Computed values

With PBEsol, we obtain for GaZrSe (space group #129) a density of states within about 0.2 eV of the Fermi level of 0.503 states/eV per atom.
With MS-PBEl, we obtain for PtRuZr2Ge2 (space group #26) (remark: doubtful: it includes the strain energy of another functional's geometry) a formation energy of -1.0 eV per atom.
With HSE06, we obtain for the (0001) surface of Ca3Sn (space group P63/m) (11.0 Å film) a density of states within about 0.2 eV of the Fermi level of 0.611 states/eV per atom.
With r²SCAN, we obtain for a Te substitutional on S (next to 2 Ag and 2 As) in Ag2AsS3 (space group #8) (substituted fraction x = 1/15) a density of states within about 0.4 eV of the Fermi level of 0.230 states/eV per atom.